Ta(CH3O)5 + CH3 → Ta(CH3O)4(HCHO) + CH4 (abstraction, gas phase) by r²SCAN-D4//ωB97X-D3(BJ) (remark: the same calculation in ωB97M-V missed its lab check on transition metals' reaction enthalpies) -> enthalpy of reaction at 298 K -50.2 kJ/mol
vapor-phase ligand metathesis of PtH2F4 with BH3 giving PtH3F3 and BH2F by r²SCAN-D4//ωB97X-D3(BJ) (remark: not checked against measurements; a species has a lower, rearranged form; strong spin-orbit coupling is left out) -> enthalpy of reaction at 298 K 32.9 kJ/mol
the gas-phase abstraction Al(CH3CH(CH3)O)(CH3)2 + H → Al(CH3C(CH3)O)(CH3)2 + H2 by PBE0-D3(BJ)//ωB97X-D3(BJ) -> enthalpy of reaction at 298 K -48.3 kJ/mol
vapor-phase ligand metathesis of SiH3OCH3 with BH3 giving SiH4 and BH2OCH3 by PW6B95-D3(BJ)//ωB97X-D3(BJ) (remark: not checked against measurements) -> enthalpy of reaction at 298 K -77.4 kJ/mol
gas-phase protolysis NbCp(CO)4 + N2H4 → Nb(NH2NH)(CO)4 + CpH by PW6B95-D3(BJ)//ωB97X-D3(BJ) (remark: the same calculation in ωB97M-V missed its lab check on transition metals' reaction enthalpies) -> enthalpy of reaction at 298 K 144.2 kJ/mol
vapor-phase ligand metathesis of NbBr5 with SiH(CH3)3 giving NbHBr4 and SiBr(CH3)3 by CCSD(T)//ωB97X-D3(BJ) (remark: not checked against measurements) -> enthalpy of reaction at 298 K -13.2 kJ/mol
the gas-phase ligand exchange VOCl3 + AlH(CH3)2 → VH(O)Cl2 + Al(CH3)2Cl by PBE0-D3(BJ)//ωB97X-D3(BJ) (remark: not checked against measurements) -> enthalpy of reaction at 298 K -36.9 kJ/mol
vapor-phase conversion of Mo(CH2CHCHCH2)2 into MoH2(CH2CHCHCH2)2 via H2 oxidative addition by PW6B95-D3(BJ)//ωB97X-D3(BJ) (remark: the same calculation in ωB97M-V missed its lab check on transition metals' reaction enthalpies) -> enthalpy of reaction at 298 K -103.8 kJ/mol
vapor-phase ligand redistribution IrF6 + Al(N(CH3)2)3 → Ir(N(CH3)2)F5 + Al(N(CH3)2)2F by r²SCAN-D4//ωB97X-D3(BJ) (remark: not checked against measurements; spin-contaminated; strong spin-orbit coupling is left out) -> enthalpy of reaction at 298 K -251.7 kJ/mol
MoOCl3 + SiCl3 → MoOCl2 + SiCl4 (abstraction, gas phase) by r²SCAN-D4//ωB97X-D3(BJ) (remark: the same calculation in ωB97M-V missed its lab check on transition metals' reaction enthalpies) -> enthalpy of reaction at 298 K -97.6 kJ/mol
Hf(OH)2I2 + H2O → Hf(OH)3I + HI (gas-phase protonolysis) by r²SCAN-D4//ωB97X-D3(BJ) (remark: the same calculation in ωB97M-V missed its lab check on transition metals' reaction enthalpies) -> enthalpy of reaction at 298 K 13.6 kJ/mol
gas-phase oxidative addition TaHCp2 + PH3 → TaH2(PH2)Cp2 by PBE0-D3(BJ)//ωB97X-D3(BJ) (remark: the same calculation in ωB97M-V missed its lab check on transition metals' reaction enthalpies; strong spin-orbit coupling is left out) -> enthalpy of reaction at 298 K -143.2 kJ/mol